Calculated properties

Q: What does GGA-PBEsol give for tetragonal Ta<sub>5</sub>Si<sub>3</sub> (+2.4% biaxial strain in the (001) plane)?
A: The density of states within about 0.4 eV of the Fermi level is 0.380 states/eV per atom, the energy relative to the unstrained cell is 23.38 meV/atom and the mean in-plane stress, positive in tension is 9.695 GPa.

Task: estimate the GGA-PBE result for PtZrSe<sub>4</sub> (P-3m1).
Answer: density of states within about 0.4 eV of the Fermi level 0.178 states/eV per atom